1. In2SnTeO8 (space group Cmmm), (010) surface, 10.5 Å film: DFT (LDA) ionization potential 7.58 eV
2. KHSe3 (space group P-1), (100) surface, 12.6 Å film: BEEF-vdW (remark: doubtful: it includes the strain energy of another functional's geometry) surface energy 0.18 J/m²
3. CoFe6Ge (space group R-3m), substitutional Al impurity at the Fe site (Al_Fe) (next to 3 Co, 10 Fe and 1 Ge), 1/24 substitution: WC density of states within about 0.4 eV of the Fermi level 0.791 states/eV per atom, spin polarisation near the Fermi level -23.61 %, net spin moment of the cell 58.17 μB, largest spin moment on one atom 2.434 μB
4. LaVNiP2 (space group I-4m2), (100) surface, 3.8 Å film: DFT-PBEsol work function 3.83 eV
5. (110)-oriented CuZr2Hf surface (space group P4/mmm), 4.4 Å thin film: mBEEF density of states within about 0.2 eV of the Fermi level 1.026 states/eV per atom
6. (001)-oriented Pb3S2I2 surface (space group C2/m), 16.2 Å thin film: hybrid DFT (HSE06) computed band gap 2.24 eV
7. ZrGe2 (space group P21/m): DFT (r2SCAN) lattice constant a 3.815 Å, lattice constant b 3.770 Å, lattice constant c 7.845 Å, density 7.174 g/cm³, mean distance to the nearest neighbour 2.679 Å, mean distance from Ge to its 8 nearest neighbours 2.804 Å
8. Pt2CoRh (space group R-3m): DFT-PBEsol net moment 0.55 μB per atom